Simulation summary

NiCp2 adsorbed on bare Cu(111), 1.14 intact molecules per nm²; r2SCAN+rVV10 (remark: this method missed its lab check); adsorption energy (negative if bound): -0.98 eV
beta-Si3N4 (0001) surface, 6.0 NH2/nm² + 6.0 NH/nm², reaction N-H* + SiMe(NMe2)3 → N-SiMe(NMe2)2* + HNMe2 (first ligand exchange), in-plane supercell area 1.50 nm²; rev-vdW-DF2//r2SCAN+rVV10 (remark: r2SCAN+rVV10 missed its lab check on barriers); activation barrier (from the adsorbed state): 2.04 eV; transition-state energy (relative to the separated reactants): 1.49 eV; reverse barrier (from the adsorbed products): 2.09 eV; overall barrier (largest rise from any state to a later one, desorption included): 2.04 eV
O interstitial in amorphous Ga2O3, at a site where it relaxes in charge state 0 to a peroxide ion, with O–Ga bonds of 1.86 and 2.16 Å on one O and 1.90 and 2.16 Å on the other; DFT-r2SCAN (remark: a learned potential made the glass; not checked against measurements, and a related check on crystals missed; one site in one model); transition level above valence band (0/-2): 1.48 eV
MoI4_ads on molybdenum (321); optB88-vdW//rev-vdW-DF2 (remark: the same calculation in rev-vdW-DF2 missed its lab check on binding energies; some starts fell apart, so it may be short-lived); harmonic free energy of adsorption at 10 Pa (200 °C): -5.21 eV; harmonic free energy of adsorption at 10 Pa (300 °C): -4.92 eV; harmonic free energy of adsorption at 10 Pa (400 °C): -4.62 eV
adsorbed atomic I on Si-terminated NbSi2(10-12); r2SCAN+rVV10//rev-vdW-DF2 (remark: the same calculation in rev-vdW-DF2 missed its lab check); adsorption energy (negative if bound): -2.89 eV; formation energy (against HI(g) and H2(g)): -1.80 eV
amorphous 4:2:3 indium-gallium-zinc oxide, O atom (bonded to 1 In and 2 Ga; 2.62 Å from the defect) at an O vacancy holding one H (charge -1; as H on metal; the missing O was bonded to 2 In and 2 Ga; nearest metals In at 1.5 Å, Zn at 1.7 Å, In at 2.3 Å, Ga at 2.8 Å and Ga at 3.7 Å); HSE06 on r2SCAN geometries (remark: such values missed their lab check; a learned potential made the glass; metals trap two of the electrons, and in HSE06 such forms are almost never as stable as charge +1; the sign means little, as η is near 1); quadrupole coupling C_Q of ¹⁷O: -4.15 MHz
bare TiN(100) surface, inhibitor layer of 1-octanethiol (bound by OctSH → C8H17S* + ½ H2), in-plane cell area 1.78 nm²; r2SCAN+rVV10 (remark: this method missed its lab check on layers' densities and losses; the layer may not be full); reaction energy per added molecule (from 5 to 5.6 per nm²): -1.85 eV
SrZrO3 (perovskite, 8 f.u. cell, 2 Ba in place of Sr), stress-free crystal modeled by one SQS with P21/m symmetry, pseudocubic lattice constants a ≤ b ≤ c; PBEsol on r2SCAN+rVV10 geometries (remark: this method missed its lab check); optical permittivity along a: 4.72; optical permittivity along b: 4.73; optical permittivity along c: 4.77
monoclinic HfO2 (P21/c, #14), vanadium dopant on a Hf site, charge state +1; DFT-r2SCAN; Bader charge of O (mean over 2 atoms 1.8 Å from the defect's centre): -1.09 e; Bader charge of O (mean over 2 atoms 2.0 Å from the defect's centre, the lower in value of 2 sorts there): -1.25 e; Bader charge of O (one atom 2.0 Å from the defect's centre, the higher in value of 2 sorts there): -1.18 e; Bader charge of O (mean over 2 atoms 2.4 Å from the defect's centre): -1.30 e; Bader charge of Hf (one atom 3.2 Å from the defect's centre): 2.65 e; Bader charge of Hf (mean over 2 atoms 3.4 Å from the defect's centre): 2.66 e
HfAl2O5 glass, one H2O molecule, most favorable site in one cell, center to nearest glass atom 0.94 Å before insertion, shortest contact after insertion 1.38 Å for H–O; r2SCAN on r2SCAN+rVV10 geometries (remark: not checked against measurements; a learned potential made the glass; bonds of the glass change; for the intact gas, which may also react with the glass; counted from a lower form of the glass); solution energy (from the free gas, negative if bound): -0.52 eV
peracetic acid (PAA) oxidation of the Si–Si bond of the Si model cluster Si(SiH3)2F–SiH3 in aqueous solution, stepwise oxidative pathway, 1 M etchant, 3 added explicit waters; ωB97M-V/C-PCM//B3LYP-D4 (remark: this method missed its lab check; the change with temperature is unreliable); log10 of the Eyring rate per bond in s⁻¹ (80 °C, 1 mol/L of etchant): -2.8
Heusler SnNi2Mg; RPBE + Boltzmann transport (remark: the same calculation in r2SCAN missed its lab check); electron mean free path at 295 K, as ρλ over the phonon-limited resistivity: 8.74 nm; current-weighted electron mean free path at 295 K: 12.0 nm
ZrB2 (P6/mmm), Ni on B's site, rich limits set by the pure elements or spontaneous vacancies, ignoring other compounds; optB86b-vdW on r2SCAN geometries (remark: not checked against measurements; may not be converged with the cell's size); solution energy (Zr-rich, Ni from bulk Ni): 0.45 eV; solution energy (B-rich, Ni from bulk Ni): 2.03 eV
hydroxylated α-cristobalite SiO2(101) with 4.9 single silanols per nm², reaction O-AlMe(OiPr)* + NH3 → O-Al(NH2)(OiPr)* + CH4 (co-reactant's ligand exchange; following O-H* + AlMe2(OiPr) → O-AlMe(OiPr)* + CH4; the grafted Al is bonded to one O and one OH of the surface), in-plane supercell area 1.63 nm²; transition-state theory on RPBE//r2SCAN+rVV10 (remark: r2SCAN+rVV10 missed its lab check on barriers); log10 of the rate of crossing the barrier in s⁻¹ (from the gas at 1 Torr, per free site, 100 °C): -10.5; log10 of the rate of crossing the barrier in s⁻¹ (from the gas at 1 Torr, per free site, 200 °C): -7.8; log10 of the rate of crossing the barrier in s⁻¹ (from the gas at 1 Torr, per free site, 300 °C): -5.9; log10 of the rate of crossing the barrier in s⁻¹ (from the gas at 1 Torr, per free site, 400 °C): -4.6; log10 of the rate constant of crossing the barrier in s⁻¹ (from the adsorbed state, 100 °C): -8.0; log10 of the rate constant of crossing the barrier in s⁻¹ (from the adsorbed state, 200 °C): -3.6
gas-phase dissociative ionization e⁻ + TiCl(OMe)3 → TiCl(OMe)2⁺ + OCH3 + 2 e⁻; B2GP-PLYP-D3(BJ)//ωB97X-D3(BJ) (remark: not checked against measurements); thermochemical threshold energy at 0 K: 11.31 eV
clean gold (111) surface, ordered monolayer of the thiol C7H8S (R-SH → RS* + ½ H2, R = benzyl), packing density 3.43 molecules/nm², 1 per supercell; r2SCAN+rVV10 on rev-vdW-DF2 geometries (remark: not checked against measurements; without the herringbone reconstruction); work function of the uncoated surface: 5.26 eV